Calculated properties

We ran r2SCAN+rVV10 on the (10-1) surface of BiSbTe3 [P21/m] (ending in Te over Te and Sb, from the bulk band edges) and found that its ionization potential (IP) is 5.03 eV.
When oxygen-site sulfur in ε-Bi$_{2}$O$_{3}$ (8e (0.13, 0.06, 0.83), under optimal growth conditions for forming this defect) is calculated with r2SCAN with HSE06 band edges, the ΔE$_{f}$(q = +4) with the Fermi energy at the VBM is -2.01 eV, the ΔE$_{f}$(q = +3) with the Fermi energy at the VBM is -2.09 eV, the ΔE$_{f}$(q = +2) with the Fermi energy at the VBM is -1.39 eV, the ΔE$_{f}$(q = 0) with the Fermi energy at the VBM is 1.13 eV, the ΔE$_{f}$(q = -1) with the Fermi energy at the VBM is 4.56 eV and the ΔE$_{f}$(q = -2) with the Fermi energy at the VBM is 7.48 eV.
When the (110) face of In$_{2}$Mn$_{3}$O$_{14}$Sb$_{3}$ [C2/m] (outermost layer a half-occupied layer of O, subsurface 2 O, from the bulk band edges) is calculated with r2SCAN+U, the E$_{vac}$ − E$_{CBM}$ is 5.15 eV.
We ran r2SCAN+rVV10 with HSE06 band edges on a vacant oxygen site in C$_{11}$H$_{13}$ClN$_{2}$O$_{2}$ [P2$_{1}$] (Wyckoff 2a, (x, y, z) = (0.41, 0.95, 0.15), μ$_{i}$ fixed by the compound's decomposition products) and found that its ΔE$_{f}$(q = 0) with the Fermi energy at the VBM is 0.46 eV and its ΔE$_{f}$(q = -1) with the Fermi energy at the VBM is 4.36 eV.
When a pair of Al_Ti and Ti_Al antisite defects in Al$_{3}$N$_{4}$Ti [Pm$\bar{3}$m] (charge: 0) is calculated with r2SCAN, the antisite pair formation energy (nearby sites) is -1.20 eV.
We ran HSE06 on the (110) face of N$_{5}$Ta$_{3}$ [Cmcm] (outermost layer 2 N, subsurface N, from the bulk band edges) and found that its E$_{vac}$ − E$_{CBM}$ is 4.00 eV.
When germanium-site gallium in Al$_{2}$BaGe$_{2}$O$_{8}$ [C2/c] (8f (0.14, 0.07, 0.89)) is calculated with r2SCAN with HSE06 band edges, the ZPL position for electron capture by a center of charge 0 is 3.64 eV, the lattice reorganization energy λ (e⁻ capture, initial q = 0) is 1.66 eV, the mean phonon energy ħω for electron capture at q = 0 is 56 meV, the lower bound on the HR factor for electron capture at charge 0 is 29.7, the classical CC-diagram barrier to nonradiative electron trapping by a defect of charge 0 is 0.59 eV and the peak emission energy E$_{em}$ for electron capture at charge 0 (if radiative) is 1.98 eV.
When the (110) face of BeN$_{4}$Si$_{2}$Zn [I$\bar{4}$] (outermost layer ZnSiN$_{2}$, subsurface N, from the bulk band edges) is calculated with HSE06, the ionization potential (IP) is 6.72 eV.